Calculated properties

Crystal & System & Method & Remark & Transition level above valence band of In0.5Ga0.5As (-1/-2) [eV] \\
\hline
an As dangling bond (backed by one Al, one Ga and one In) with added Br near the interface of Al2O3 on As-terminated In0.5Ga0.5As(001) & 0.8 Å into the In0.5Ga0.5As from interface 2, the lower As-terminated (001) face of In0.5Ga0.5As against Al2O3 & TASK & one site in one model; a lower structure may be missing; the passivant doesn't stay bonded at the defect; includes a wider rearrangement of the stack; the defect moves or rebonds away from this site; the same calculation in HSE06 missed its lab check & 0.31 \\